Computed values

amorphous InGaO_x (In/Ga = 1/2), O atom (bonded to 1 In and 2 Ga; 3.83 Å from the defect) at an O vacancy (charge +2; the missing O was bonded to 1 In and 2 Ga; nearest metals Ga at 1.7 Å, Ga at 2.0 Å, In at 2.5 Å, Ga at 3.0 Å and Ga at 3.0 Å)
functional: r2SCAN
remark: such values missed their lab check; a learned potential made the glass
quadrupole coupling C_Q of ¹⁷O: 4.90 MHz
field-gradient asymmetry η: 0.60

monoclinic La:HfO2 (space group P21/c) with 6.25% La on the cation sublattice, 1.56% compensating vacancies on the O sublattice and sequential dopant filling of adjacent cation layers perpendicular to the polar phase's c axis, Hf30La2O63 supercell, zero stress
functional: HSE06
remark: not checked against measurements
mean optical permittivity: 4.24

rock salt Al0.67Sc0.33N with C on 2.08% of the anion sites and O on 2.08% of the anion sites, σ = 0, single SQS configuration, Al32Sc16CN46O
functional: r2SCAN+rVV10
mean Bader charge of Al: 2.52 e
mean Bader charge of Sc: 1.89 e
mean Bader charge of N: -2.32 e
mean Bader charge of O: -1.54 e
mean Bader charge of C: -2.82 e

amorphous In-Ga-Zn-O (In:Ga:Zn = 1:1:4), O atom (bonded to 1 In, 1 Ga and 1 Zn; 2.93 Å from the defect) at interstitial H (charge -1; as a hydroxyl; nearest metals Ga at 2.5 Å, Zn at 2.6 Å, Zn at 2.6 Å, Zn at 2.9 Å and Ga at 2.9 Å)
functional: HSE06 on r2SCAN geometries
remark: such values missed their lab check; a learned potential made the glass; it may ionize in a larger cell; metals trap two of the electrons, and in HSE06 such forms are almost never as stable as charge +1
quadrupole coupling C_Q of ¹⁷O: 5.62 MHz

Al2O3 (amorphous, 7.2 surface F per nm²), surface Al atom (bonded to F and 4 O, and to C of the adsorbate; 1.8 Å below the adsorbate-free surface's top heavy atom) beside intact adsorbed CF2, θ = 0.90 nm⁻²
functional: HSE06 ΔSCF on r2SCAN+rVV10 geometries
remark: its lab check passed, but had no case like this; one small patch, and a learned potential made the glass; the surface is metastable, as it has a lower form; at best metastable, as a reacted form is lower
core-level Al 2p3/2 binding-energy shift (relative to the substrate's own line): 0.60 eV

initially clean anatase TiO2(001) after adsorption of 10.9 HF/nm², reaction HF(g) → HF(surface, split or whole), in-plane supercell area: 1.28 nm2
functional: HSE06//r2SCAN+rVV10
remark: not checked against measurements; a rebuilt layer, which a real surface needn't reach; the starting surface has a lower form
mean reaction energy (from zero up to this coverage): -1.28 eV
mean reaction energy (from 7.0 per nm² up to this coverage): -0.93 eV

β-silicon nitride (P63/m), defect pair of Si-site Hf and Si-site Mg, minimum-energy configuration at every charge state
functional: HSE06
remark: the supercell may bias an open shell's anisotropy; not checked against measurements
slope of the formation energy with tensile biaxial strain in the (001) plane (charge -1, Fermi level at the valence band top): -423 meV/%
slope of the formation energy with tensile strain under uniaxial stress along [100] (charge -1, Fermi level at the valence band top, minimum over orientations): -278 meV/%
slope of the formation energy with tensile strain under uniaxial stress along [100] (charge -1, Fermi level at the valence band top, maximum over orientations): -3 meV/%

amorphous InZnO_x (In/Zn = 1/2), O atom (bonded to 4 Zn; 3.46 Å from the defect) at interstitial H (charge -1; as a hydroxyl; nearest metals Zn at 2.5 Å, Zn at 2.6 Å, Zn at 2.6 Å, In at 2.7 Å and In at 2.7 Å)
functional: r2SCAN
remark: such values missed their lab check; a learned potential made the glass; it may ionize in a larger cell; metals trap two of the electrons, and in HSE06 such forms are almost never as stable as charge +1; includes a lasting rearrangement of the glass
quadrupole coupling C_Q of ¹⁷O: 3.21 MHz
field-gradient asymmetry η: 0.76

tetragonal niobium arsenide (NbAs) (I41md), freestanding (112) thin film (t = 1.13 nm), 10 atomic layers thick, different top and bottom surfaces, ordered adsorption of F (3.2 atoms/nm²) on the Nb-terminated top only, conduction along [11-1] at 300 K
functional: RPBE on rescaled r2SCAN geometries
remark: not checked against measurements; functionals differ widely on its moments
ballistic conductance per width: 2.59 G₀/nm
ballistic conductance per cross-sectional area: 0.176 ×10¹⁵ S/m²
ratio to the bulk's ballistic conductance per area: 5.52
ratio to the bulk's conductivity (at the same constant relaxation time): 2.94
share of the ballistic conductance in the majority spin channel: 54 %
ratio to the clean film's ballistic conductance (along the same crystal direction): 0.780

manganese adatom on iridium (110)
functional: r2SCAN+rVV10
remark: this method missed its lab check on metal adatoms; the program warned about an electronic state; the slab's magnetism may be an artefact
adsorption energy from the free atom (negative if bound): -4.699 eV

wurtzite ZnO (P63mc), Cu on Zn's site next to interstitial Li, charge 0, Cs symmetry, local vibrational mode: the highest of 7, mostly of atoms other than the defect's Li
functional: r2SCAN
share of the mode's kinetic energy (on a nearby O): 0.57
share of the mode's kinetic energy (on a Cu 2.19 Å from the defect's Li): 0.20
share of the mode's kinetic energy (on an O 2.13 Å from the defect's Li): 0.14

SiO2(101) (α-cristobalite, 4.9 F/nm²), etch step (*O)2SiF2 + CF3(g) → (*O)SiF2(CF3) + *O• (CF3• breaking the Si-O back bond, from the Si side; once the site has reacted with 1 HF), lateral cell size: 1.63 nm²
functional: r2SCAN+rVV10
remark: charges from the smooth valence density
total Bader charge of the atoms that came from the gas (at the transition state): -0.71 e
total Bader charge of the atoms that came from the gas (with the products adsorbed): -0.72 e

the reaction TaH2(NH2)Cp2* → TaH(NH2)Cp2* + H* on N-terminated ε-TaN(10-11)
functional: r2SCAN+rVV10//rev-vdW-DF2
remark: this method puts whole depositions too far uphill; an adsorbate's ring lies on the surface, and has nearly left its metal
reaction energy (each species adsorbed separately): -0.74 eV

unpassivated Ge(100) reconstructed into asymmetric dimers with p(2×2) periodicity, band of the C-H stretch of CH3 bonded to N (the higher in wavenumber of 2 such; 2 modes per cell) at the reacting site after the step SiMe3(NMe2) → SiMe3* + NMe2*, slab model with a cell area of 1.3 nm²
functional: r2SCAN+rVV10
remark: the product may have lower forms
mean length of the stretching bonds: 1.098 Å
Cartesian force constant between the bond's two atoms (along the bond): 28.2 eV/Å²

Sn on one Si site 5.1 Å below the Si-terminated C49-TiSi2(021) surface, a < c < b axis convention
functional: rev-vdW-DF2
remark: this method missed its lab check on pure metals; the real surface would probably be partly covered by its own adatoms
substitution energy (Sn taken from solid α-Sn, Si returned to solid Si): 1.25 eV

amorphous In-Ga-Zn oxide (In:Ga:Zn = 2:3:1), In atom (bonded to 5 O; 3.33 Å from the defect) at an O vacancy (charge 0; the missing O was bonded to 1 In and 2 Ga; nearest metals In at 1.3 Å, Ga at 1.8 Å, Ga at 2.4 Å, In at 3.3 Å and Zn at 3.5 Å)
functional: LAK on r2SCAN geometries
remark: such values missed their lab check, which had only other elements; a learned potential made the glass; the sign means little, as η is near 1
quadrupole coupling C_Q of ¹¹⁵In: 187 MHz

bare h-La2O3(0001), C atom (bonded to 3 H and C; one of 2 alike) of intact adsorbed acetylacetone (enol), θ = 0.83 nm⁻²
functional: r2SCAN on r2SCAN+rVV10 geometries
remark: at best metastable, as a reacted form is lower; a little less sure, as it converged slowly
Bader charge of C (with the core hole, counting its charge): -1.10 e
adsorbate's gain of Bader electrons with the core hole (which overstates the charge transfer): 0.18

La/Al co-doped BaTiO3 perovskite (1 La replacing Ba and 1 Al replacing Ti per 8 f.u.), one SQS supercell relaxed to zero stress, R3m symmetry, apc ≤ bpc ≤ cpc, monodomain, fixed-strain response at T = 0 K
functional: LDA
remark: the same calculation in r2SCAN+rVV10 missed its lab check; the cell is polar, so this may be a frozen ferroelectric's response
lowest principal static permittivity: 137
middle principal static permittivity: 226
highest principal static permittivity: 226

pristine GaAs (110) facet, O atom (bonded to O, and to As of the surface) of intact adsorbed O3, θ = 0.74 nm⁻²
functional: r2SCAN on r2SCAN+rVV10 geometries
remark: at best metastable, as a reacted form is lower; a bond of the surface opens; less sure, as electrons probably drifted into a level that the hole pulls down
Bader charge of O (with the core hole, counting its charge): -0.32 e
adsorbate's gain of Bader electrons with the core hole (which overstates the charge transfer): 0.58

aminated m-HfO2(001) with 3.8 bridging NH2/nm² and 3.8 bridging OH/nm², Cl atom (bonded to B; accepting an H bond from N; one of 2 alike) of intact adsorbed BCl3, θ = 0.95 nm⁻²
functional: r2SCAN ΔSCF on r2SCAN+rVV10 geometries
remark: its lab check passed, but had no case like this; the surface is metastable, as it has a lower form
core-level Cl 2p3/2 binding energy (from the vacuum level of the adsorbate-free surface, calibrated to one measured line): 203.50 eV

reaction Pt(CH3)2(CO)2(g) + HCOOH(g) → Pt(s) + CO2(g) + 2 CO(g) + 2 CH4(g)
functional: CCSD(T) with measured sublimation enthalpies
reaction enthalpy at 298 K: -1.57 eV

amorphous In-Ga-Zn-O (In:Ga:Zn = 10:1:1), In atom (bonded to 5 O; 3.41 Å from the defect) at interstitial H (charge -1; as a hydroxyl; nearest metals In at 2.4 Å, In at 2.7 Å, In at 2.8 Å, Ga at 2.9 Å and In at 3.4 Å)
functional: r2SCAN
remark: not checked against measurements; a learned potential made the glass; the structure isn't a minimum in HSE06; it may ionize in a larger cell; metals trap two of the electrons, and in HSE06 such forms are almost never as stable as charge +1; includes a lasting rearrangement of the glass; without the cell's charged background, about 0.2 eV higher per unit of positive charge; with the core hole its sign may differ
initial-state In 1s binding-energy shift (relative to its element's mean in the defect-free film): 0.07 eV
initial-state In 1s binding-energy shift (relative to the same atom without the defect): -0.01 eV

a shorted capacitor of polar (Pca21) Hf0.5Zr0.5O2 (001) between W(110) electrodes, 8 cation planes thick, ordered alloy, bcc W strained to fit the film, single domain, polarization counted from cubic fluorite, with Ga in place of all the outermost cations and 1/2 O removed for each outermost cation at its top interface
functional: PBEsol with a finer k-mesh on r2SCAN+rVV10 geometries
remark: not checked against measurements; an interface reacted
energy difference between the polarities (polarized up minus down): -1.21 J/m²

splitting of surface-bound CH3CH(CH3)OH into surface-bound CH3CH(CH3)O and one H adatom on Ru(0001) with C6H5C2H5 preadsorbed at an areal density of 1.3 nm⁻², 1.59 nm² cell, PhEt: ethylbenzene
functional: RPBE//rev-vdW-DF2
remark: the clean surface's cell may differ in width
energy of the transition state less that on the clean surface, both relative to the gas: 0.05 eV

the product complex of the gas-phase protolysis Rh(MeCp)(chd) + N2H4 → Rh(NH2NH)(chd) + MeCpH, singlet; MeCpH: 1-methylcyclopentadiene, chd: 1,3-cyclohexadiene
functional: PW6B95-D3(BJ)//ωB97X-D3(BJ)
remark: not checked against measurements
enthalpy at 298 K relative to the separated reactants: 103.4 kJ/mol

aqueous conversion of [WO2(C2H4O2)(OH)(H2O)]⁻ (distorted octahedral, singlet, ligand bound by 2 alcohol O) to [WO2(C2H4O2)(OH)]⁻ (trigonal bipyramidal, singlet, ligand bound by 2 alcohol O), balanced by liquid water; ligand, in any protonation state: ethylene glycol
functional: ωB97M-V/SMD//B3LYP-D4 with no outer waters
remark: not checked against measurements
standard Gibbs energy change at 25 °C: -9.9 kJ/mol

amorphous GaZnO_x (Ga/Zn = 1/1), O atom (bonded to 1 Ga and 3 Zn; 3.53 Å from the defect) at interstitial H (charge -1; as a hydroxyl; nearest metals Zn at 2.4 Å, Ga at 2.4 Å, Zn at 2.4 Å, Zn at 2.6 Å and Ga at 3.2 Å)
functional: LAK on r2SCAN geometries
remark: such values missed their lab check; a learned potential made the glass; metals trap two of the electrons; includes a lasting rearrangement of the glass
quadrupole coupling C_Q of ¹⁷O: 2.48 MHz

zinc-blende SiGe (F-43m), Tc on Si's site, an ordered alloy, charge 0, spin 1/2, about D2d symmetry, nucleus: Ge with 3 Si at 2.40 to 2.41 Å and 1 Tc at 2.42 Å, 2.42 Å from the atom with the most spin, mean of 4 alike
functional: HSE06
net spin on the atom (in its Voronoi cell): -0.025 electrons
net s spin on the atom (in its PAW sphere): -0.006 electrons
net p spin on the atom (in its PAW sphere): -0.027 electrons
net d spin on the atom (in its PAW sphere): 0.006 electrons

cubic nickel (Ni) (Fm-3m), freestanding nanowire (growth direction [100], diameter 1 nm), periodic cell of 26 atoms, current parallel to the wire at 300 K, weighted by atomic-sphere projections
functional: PBEsol
remark: a lower magnetic state may have been missed
share of the ballistic conductance (on the undercoordinated atoms): 74.0 %

aqueous oxidation of the Si-Si bond of SiH(OH)-SiH2 in the ring SiH(OH)(SiH2)5 (a cluster model of amorphous silicon) by HO2⁻, multistep oxidation in 1 M etchant with 3 extra explicit solvent waters
functional: LC-ωPBE-D3(BJ)/SMD//B3LYP-D4
remark: this method missed its lab check; the change with temperature is unreliable
log10 of the Eyring rate per bond in s⁻¹ (80 °C, 1 mol/L of etchant): 4.7

reaction MoF6(g) + 3/2 SiHCl3(g) + 3/2 H2(g) → Mo(s) + 3/2 SiF4(g) + 9/2 HCl(g)
functional: r2SCAN+rVV10//rev-vdW-DF2
remark: this method missed its lab check, putting depositions too far uphill
electronic reaction energy: -2.96 eV
reaction free energy with each gas at 1 bar (200 °C): -4.25 eV
reaction free energy with each gas at 1 bar (300 °C): -4.51 eV
reaction free energy with each gas at 1 bar (400 °C): -4.78 eV

amorphous InGaO_x (In/Ga = 2/1), O atom (neighbours In at 2.00 Å (which has 5 O), In at 2.04 Å (6 O), In at 2.19 Å (6 O)), quenched, defect-free, sample ID 8, 1 eV broadening applied, energy calibrant: measured ZnO peak
functional: r2SCAN with a full core hole
remark: not checked against measurements; a learned potential made the glass
peak cross-section of the O K-edge absorption (1st of 4 peaks): 1.16 Mb
peak cross-section of the O K-edge absorption (2nd of 4 peaks): 0.73 Mb
peak cross-section of the O K-edge absorption (3rd of 4 peaks): 0.66 Mb
peak cross-section of the O K-edge absorption (4th of 4 peaks): 0.46 Mb